{"compound": "pair of neutral C and In atoms in vacuum", "system": "lowest electronic state found, classical scattering by the repulsive part of the potential, by centre-of-mass energy", "method": "scalar-relativistic MP2", "remark": "not checked against measurements", "momentum-transfer cross section (at 100 eV) [Å²]": 2.67, "momentum-transfer cross section (at 300 eV) [Å²]": 1.53, "momentum-transfer cross section (at 1000 eV) [Å²]": 0.748, "momentum-transfer cross section (at 3000 eV) [Å²]": 0.325}
{"compound": "pair of neutral H and Rb atoms in vacuum", "system": "lowest electronic state found, classical scattering by the repulsive part of the potential, by centre-of-mass energy", "method": "scalar-relativistic LDA", "remark": "not checked against measurements", "momentum-transfer cross section (at 100 eV) [Å²]": 1.07, "momentum-transfer cross section (at 300 eV) [Å²]": 0.456, "momentum-transfer cross section (at 1000 eV) [Å²]": 0.151, "momentum-transfer cross section (at 3000 eV) [Å²]": 0.0479}
{"compound": "an isolated pair of neutral Se and La atoms", "system": "lowest electronic state found, classical scattering by the repulsive part of the potential, by centre-of-mass energy", "method": "scalar-relativistic PBE0", "remark": "not checked against measurements", "momentum-transfer cross section (at 100 eV) [Å²]": 5.36, "momentum-transfer cross section (at 300 eV) [Å²]": 3.30, "momentum-transfer cross section (at 1000 eV) [Å²]": 1.79, "momentum-transfer cross section (at 3000 eV) [Å²]": 0.942}
{"compound": "pair of neutral Cr and As atoms in vacuum", "system": "lowest electronic state found, classical scattering by the repulsive part of the potential, by centre-of-mass energy", "method": "scalar-relativistic ωB97M-V", "remark": "not checked against measurements", "momentum-transfer cross section (at 100 eV) [Å²]": 3.76, "momentum-transfer cross section (at 300 eV) [Å²]": 2.30, "momentum-transfer cross section (at 1000 eV) [Å²]": 1.17, "momentum-transfer cross section (at 3000 eV) [Å²]": 0.590}
{"compound": "pair of neutral Rb and Sb atoms in vacuum", "system": "lowest electronic state found, classical scattering by the repulsive part of the potential, by centre-of-mass energy", "method": "scalar-relativistic MP2", "remark": "not checked against measurements", "momentum-transfer cross section (at 100 eV) [Å²]": 5.47, "momentum-transfer cross section (at 300 eV) [Å²]": 3.34, "momentum-transfer cross section (at 1000 eV) [Å²]": 1.84, "momentum-transfer cross section (at 3000 eV) [Å²]": 0.963}
{"compound": "pair of neutral Sc and La atoms in vacuum", "system": "lowest electronic state found, classical scattering by the repulsive part of the potential, by centre-of-mass energy", "method": "scalar-relativistic MP2", "remark": "not checked against measurements; less sure, as one determinant describes the pair poorly", "momentum-transfer cross section (at 100 eV) [Å²]": 4.72, "momentum-transfer cross section (at 300 eV) [Å²]": 2.87, "momentum-transfer cross section (at 1000 eV) [Å²]": 1.47, "momentum-transfer cross section (at 3000 eV) [Å²]": 0.755}
{"compound": "pair of neutral Rb and In atoms in vacuum", "system": "lowest electronic state found, classical scattering by the repulsive part of the potential, by centre-of-mass energy", "method": "scalar-relativistic CCSD(T)", "remark": "not checked against measurements", "momentum-transfer cross section (at 100 eV) [Å²]": 5.21, "momentum-transfer cross section (at 300 eV) [Å²]": 3.20, "momentum-transfer cross section (at 1000 eV) [Å²]": 1.79, "momentum-transfer cross section (at 3000 eV) [Å²]": 0.938}
{"compound": "pair of neutral C and As atoms in vacuum", "system": "lowest electronic state found, classical scattering by the repulsive part of the potential, by centre-of-mass energy", "method": "scalar-relativistic PBE0", "remark": "not checked against measurements", "momentum-transfer cross section (at 100 eV) [Å²]": 2.27, "momentum-transfer cross section (at 300 eV) [Å²]": 1.25, "momentum-transfer cross section (at 1000 eV) [Å²]": 0.575, "momentum-transfer cross section (at 3000 eV) [Å²]": 0.242}
{"compound": "pair of neutral Si and Ni atoms in vacuum", "system": "lowest electronic state found, classical scattering by the repulsive part of the potential, by centre-of-mass energy", "method": "scalar-relativistic MP2", "remark": "not checked against measurements; less sure, as one determinant describes the pair poorly; far from CCSD(T), as second order isn't enough", "momentum-transfer cross section (at 100 eV) [Å²]": 2.79, "momentum-transfer cross section (at 300 eV) [Å²]": 1.73, "momentum-transfer cross section (at 1000 eV) [Å²]": 0.864, "momentum-transfer cross section (at 3000 eV) [Å²]": 0.400}
{"compound": "pair of neutral V and Sb atoms in vacuum", "system": "lowest electronic state found, classical scattering by the repulsive part of the potential, by centre-of-mass energy", "method": "scalar-relativistic MP2", "remark": "not checked against measurements", "momentum-transfer cross section (at 100 eV) [Å²]": 4.60, "momentum-transfer cross section (at 300 eV) [Å²]": 2.81, "momentum-transfer cross section (at 1000 eV) [Å²]": 1.45, "momentum-transfer cross section (at 3000 eV) [Å²]": 0.755}
{"compound": "pair of neutral K and Ag atoms in vacuum", "system": "lowest electronic state found, classical scattering by the repulsive part of the potential, by centre-of-mass energy", "method": "scalar-relativistic ωB97M-V", "remark": "not checked against measurements", "momentum-transfer cross section (at 100 eV) [Å²]": 4.09, "momentum-transfer cross section (at 300 eV) [Å²]": 2.48, "momentum-transfer cross section (at 1000 eV) [Å²]": 1.35, "momentum-transfer cross section (at 3000 eV) [Å²]": 0.666}
{"compound": "an isolated pair of neutral Li and Sc atoms", "system": "lowest electronic state found, classical scattering by the repulsive part of the potential, by centre-of-mass energy", "method": "scalar-relativistic r²SCAN", "remark": "not checked against measurements", "momentum-transfer cross section (at 100 eV) [Å²]": 1.66, "momentum-transfer cross section (at 300 eV) [Å²]": 0.759, "momentum-transfer cross section (at 1000 eV) [Å²]": 0.292, "momentum-transfer cross section (at 3000 eV) [Å²]": 0.0998}
{"compound": "an isolated pair of neutral H and Si atoms", "system": "lowest electronic state found, classical scattering by the repulsive part of the potential, by centre-of-mass energy", "method": "scalar-relativistic LDA", "remark": "not checked against measurements", "momentum-transfer cross section (at 100 eV) [Å²]": 0.691, "momentum-transfer cross section (at 300 eV) [Å²]": 0.246, "momentum-transfer cross section (at 1000 eV) [Å²]": 0.0682}
{"compound": "pair of neutral Ge and W atoms in vacuum", "system": "lowest electronic state found, classical scattering by the repulsive part of the potential, by centre-of-mass energy", "method": "scalar-relativistic r²SCAN", "remark": "not checked against measurements", "momentum-transfer cross section (at 100 eV) [Å²]": 4.59, "momentum-transfer cross section (at 300 eV) [Å²]": 2.94, "momentum-transfer cross section (at 1000 eV) [Å²]": 1.66, "momentum-transfer cross section (at 3000 eV) [Å²]": 0.939}
{"compound": "pair of neutral N and In atoms in vacuum", "system": "lowest electronic state found, classical scattering by the repulsive part of the potential, by centre-of-mass energy", "method": "scalar-relativistic r²SCAN", "remark": "not checked against measurements", "momentum-transfer cross section (at 100 eV) [Å²]": 2.79, "momentum-transfer cross section (at 300 eV) [Å²]": 1.63, "momentum-transfer cross section (at 1000 eV) [Å²]": 0.812, "momentum-transfer cross section (at 3000 eV) [Å²]": 0.362}
{"compound": "an isolated pair of neutral Be and Ag atoms", "system": "lowest electronic state found, classical scattering by the repulsive part of the potential, by centre-of-mass energy", "method": "scalar-relativistic LDA", "remark": "not checked against measurements", "momentum-transfer cross section (at 100 eV) [Å²]": 2.24, "momentum-transfer cross section (at 300 eV) [Å²]": 1.25, "momentum-transfer cross section (at 1000 eV) [Å²]": 0.553, "momentum-transfer cross section (at 3000 eV) [Å²]": 0.233}
{"compound": "pair of neutral Se and Pt atoms in vacuum", "system": "lowest electronic state found, classical scattering by the repulsive part of the potential, by centre-of-mass energy", "method": "scalar-relativistic MP2", "remark": "not checked against measurements", "momentum-transfer cross section (at 100 eV) [Å²]": 4.74, "momentum-transfer cross section (at 300 eV) [Å²]": 3.17, "momentum-transfer cross section (at 1000 eV) [Å²]": 1.81, "momentum-transfer cross section (at 3000 eV) [Å²]": 0.999}
{"compound": "pair of neutral F and Ta atoms in vacuum", "system": "lowest electronic state found, classical scattering by the repulsive part of the potential, by centre-of-mass energy", "method": "scalar-relativistic Hartree-Fock", "remark": "not checked against measurements", "momentum-transfer cross section (at 100 eV) [Å²]": 2.93, "momentum-transfer cross section (at 300 eV) [Å²]": 1.82, "momentum-transfer cross section (at 1000 eV) [Å²]": 0.966, "momentum-transfer cross section (at 3000 eV) [Å²]": 0.475}
{"compound": "pair of neutral Cr and Ga atoms in vacuum", "system": "lowest electronic state found, classical scattering by the repulsive part of the potential, by centre-of-mass energy", "method": "scalar-relativistic PBE0", "remark": "not checked against measurements", "momentum-transfer cross section (at 100 eV) [Å²]": 3.61, "momentum-transfer cross section (at 300 eV) [Å²]": 2.16, "momentum-transfer cross section (at 1000 eV) [Å²]": 1.10, "momentum-transfer cross section (at 3000 eV) [Å²]": 0.571}
{"compound": "an isolated pair of neutral Be and Ne atoms", "system": "lowest electronic state found, classical scattering by the repulsive part of the potential, by centre-of-mass energy", "method": "scalar-relativistic MP2", "remark": "not checked against measurements", "momentum-transfer cross section (at 100 eV) [Å²]": 1.24, "momentum-transfer cross section (at 300 eV) [Å²]": 0.609, "momentum-transfer cross section (at 1000 eV) [Å²]": 0.199, "momentum-transfer cross section (at 3000 eV) [Å²]": 0.0628}
{"compound": "pair of neutral In and I atoms in vacuum", "system": "lowest electronic state found, classical scattering by the repulsive part of the potential, by centre-of-mass energy", "method": "scalar-relativistic PBE0", "remark": "not checked against measurements", "momentum-transfer cross section (at 100 eV) [Å²]": 5.66, "momentum-transfer cross section (at 300 eV) [Å²]": 3.67, "momentum-transfer cross section (at 1000 eV) [Å²]": 2.09, "momentum-transfer cross section (at 3000 eV) [Å²]": 1.12}
{"compound": "an isolated pair of neutral Ge and Xe atoms", "system": "lowest electronic state found, classical scattering by the repulsive part of the potential, by centre-of-mass energy", "method": "scalar-relativistic LDA", "remark": "not checked against measurements", "momentum-transfer cross section (at 100 eV) [Å²]": 5.01, "momentum-transfer cross section (at 300 eV) [Å²]": 3.07, "momentum-transfer cross section (at 1000 eV) [Å²]": 1.70, "momentum-transfer cross section (at 3000 eV) [Å²]": 0.889}
{"compound": "an isolated pair of neutral H and K atoms", "system": "lowest electronic state found, classical scattering by the repulsive part of the potential, by centre-of-mass energy", "method": "scalar-relativistic MP2", "remark": "not checked against measurements; less sure, as one determinant describes the pair poorly", "momentum-transfer cross section (at 300 eV) [Å²]": 0.345, "momentum-transfer cross section (at 1000 eV) [Å²]": 0.0967, "momentum-transfer cross section (at 3000 eV) [Å²]": 0.0251}
{"compound": "pair of neutral Rh and Tl atoms in vacuum", "system": "lowest electronic state found, classical scattering by the repulsive part of the potential, by centre-of-mass energy", "method": "scalar-relativistic ωB97M-V", "remark": "not checked against measurements", "momentum-transfer cross section (at 100 eV) [Å²]": 5.64, "momentum-transfer cross section (at 300 eV) [Å²]": 3.68, "momentum-transfer cross section (at 1000 eV) [Å²]": 2.12, "momentum-transfer cross section (at 3000 eV) [Å²]": 1.19}
{"compound": "pair of neutral Nb and Os atoms in vacuum", "system": "lowest electronic state found, classical scattering by the repulsive part of the potential, by centre-of-mass energy", "method": "scalar-relativistic MP2", "remark": "not checked against measurements; less sure, as one determinant describes the pair poorly; far from CCSD(T), as second order isn't enough", "momentum-transfer cross section (at 100 eV) [Å²]": 4.65, "momentum-transfer cross section (at 300 eV) [Å²]": 3.22, "momentum-transfer cross section (at 1000 eV) [Å²]": 1.93, "momentum-transfer cross section (at 3000 eV) [Å²]": 1.08}
{"compound": "pair of neutral Co and Sr atoms in vacuum", "system": "lowest electronic state found, classical scattering by the repulsive part of the potential, by centre-of-mass energy", "method": "scalar-relativistic MP2", "remark": "not checked against measurements; less sure, as one determinant describes the pair poorly; far from CCSD(T), as second order isn't enough", "momentum-transfer cross section (at 100 eV) [Å²]": 3.60, "momentum-transfer cross section (at 300 eV) [Å²]": 2.34, "momentum-transfer cross section (at 1000 eV) [Å²]": 1.34, "momentum-transfer cross section (at 3000 eV) [Å²]": 0.691}
{"compound": "pair of neutral N and Pt atoms in vacuum", "system": "lowest electronic state found, classical scattering by the repulsive part of the potential, by centre-of-mass energy", "method": "scalar-relativistic MP2", "remark": "not checked against measurements", "momentum-transfer cross section (at 100 eV) [Å²]": 2.69, "momentum-transfer cross section (at 300 eV) [Å²]": 1.70, "momentum-transfer cross section (at 1000 eV) [Å²]": 0.896, "momentum-transfer cross section (at 3000 eV) [Å²]": 0.428}
{"compound": "pair of neutral Na and Co atoms in vacuum", "system": "lowest electronic state found, classical scattering by the repulsive part of the potential, by centre-of-mass energy", "method": "scalar-relativistic LDA", "remark": "not checked against measurements", "momentum-transfer cross section (at 100 eV) [Å²]": 2.62, "momentum-transfer cross section (at 300 eV) [Å²]": 1.50, "momentum-transfer cross section (at 1000 eV) [Å²]": 0.710, "momentum-transfer cross section (at 3000 eV) [Å²]": 0.330}
{"compound": "pair of neutral Se and Re atoms in vacuum", "system": "lowest electronic state found, classical scattering by the repulsive part of the potential, by centre-of-mass energy", "method": "scalar-relativistic LDA", "remark": "not checked against measurements", "momentum-transfer cross section (at 100 eV) [Å²]": 4.70, "momentum-transfer cross section (at 300 eV) [Å²]": 3.07, "momentum-transfer cross section (at 1000 eV) [Å²]": 1.74, "momentum-transfer cross section (at 3000 eV) [Å²]": 0.972}
{"compound": "an isolated pair of neutral Ba and W atoms", "system": "lowest electronic state found, classical scattering by the repulsive part of the potential, by centre-of-mass energy", "method": "scalar-relativistic PBE0", "remark": "not checked against measurements", "momentum-transfer cross section (at 100 eV) [Å²]": 5.75, "momentum-transfer cross section (at 300 eV) [Å²]": 3.77, "momentum-transfer cross section (at 1000 eV) [Å²]": 2.17, "momentum-transfer cross section (at 3000 eV) [Å²]": 1.22}
{"compound": "pair of neutral Ti and Sb atoms in vacuum", "system": "lowest electronic state found, classical scattering by the repulsive part of the potential, by centre-of-mass energy", "method": "scalar-relativistic MP2", "remark": "not checked against measurements; less sure, as one determinant describes the pair poorly", "momentum-transfer cross section (at 100 eV) [Å²]": 4.66, "momentum-transfer cross section (at 300 eV) [Å²]": 2.82, "momentum-transfer cross section (at 1000 eV) [Å²]": 1.45, "momentum-transfer cross section (at 3000 eV) [Å²]": 0.743}
{"compound": "an isolated pair of neutral B and Fe atoms", "system": "lowest electronic state found, classical scattering by the repulsive part of the potential, by centre-of-mass energy", "method": "scalar-relativistic CCSD(T)", "remark": "not checked against measurements", "momentum-transfer cross section (at 100 eV) [Å²]": 1.73, "momentum-transfer cross section (at 300 eV) [Å²]": 0.983, "momentum-transfer cross section (at 1000 eV) [Å²]": 0.431, "momentum-transfer cross section (at 3000 eV) [Å²]": 0.174}